We ran r2SCAN+rVV10 on Al on Ti(0001) in pseudomorphic registry and found that its ε = (a$_∥$ − a$_0$)/a$_0$, with a$_0$ from the film's own fcc (111) is 3.8 %.
When Re on Ir(100) in pseudomorphic registry is calculated with r2SCAN+rVV10, the equi-biaxial in-plane strain referenced to volume-matched fcc (100) (positive = tensile) is -1.2 %.
When pseudomorphic vanadium on a bare TiC (100) surface is calculated with r2SCAN+rVV10, the film strain from lattice mismatch, own BCC (100) reference (+ = tensile, − = compressive) is 2.7 %.
When pseudomorphic Ni on TiN(111), with a full layer of O in the places of the next N is calculated with r2SCAN+rVV10, the ε = (a$_∥$ − a$_0$)/a$_0$, with a$_0$ from the film's own fcc (111) is 21.9 %.